Simulation summary

We ran hybrid DFT (HSE06) on tetragonal copper zinc tin sulphide (Cu₂ZnSnS₄) (P-42c) and found that its calculated energy band gap is 1.3 eV.
When rhombohedral C₁₂H₂₄N₃O₁₂Sm (R3) is calculated with hybrid DFT (HSE06) (remark: 4f levels left out), the calculated energy band gap is 6.6 eV.
When BiTeSe (C2/m) is calculated with hybrid DFT (HSE06), the calculated energy band gap is 0.7 eV.
When orthorhombic SnZn₂SiN₄ (Pmn2₁) is calculated with hybrid DFT (HSE06), the calculated energy band gap is 2.6 eV.
When orthorhombic GdBa₄SbO₈ (Cmmm) is calculated with hybrid DFT (HSE06), the calculated energy band gap is 4.5 eV.
When SrCa3Mg4Si8O24 (P2) is calculated with hybrid DFT (HSE06), the calculated energy band gap is 7.0 eV.
We ran hybrid DFT (HSE06) on orthorhombic Tl₂AsF₅ (Cmcm) and found that its calculated energy band gap is 4.7 eV.
We ran hybrid DFT (HSE06) on NaLi3TiSe4 (P-43m) and found that its calculated energy band gap is 3.1 eV.
When Ba2SeF2 (Fddd) is calculated with hybrid DFT (HSE06), the calculated energy band gap is 3.6 eV.
We ran hybrid DFT (HSE06) on monoclinic PtGdF₇ (P2₁/c) and found that its calculated energy band gap is 4.7 eV.
When tetragonal Al₂Fe₂YB (P4/mmm) is calculated with DFT (r2SCAN), the calculated energy band gap is 0.0 eV.
When NaOH·4H2O (C2) is calculated with hybrid DFT (HSE06), the calculated energy band gap is 6.5 eV.
When rhombohedral Pb₂YbP₂ (R-3m) is calculated with hybrid DFT (HSE06), the calculated energy band gap is 0.0 eV.
We ran hybrid DFT (HSE06) on MgGaON (Pca21) and found that its calculated energy band gap is 3.4 eV.
When triclinic zirconium(II) chloride (ZrCl₂) (P-1) is calculated with hybrid DFT (HSE06), the calculated energy band gap is 1.0 eV.
We ran DFT (r2SCAN) on hexagonal Al₆LaCa₂ (P6/mmm) and found that its calculated energy band gap is 0.0 eV.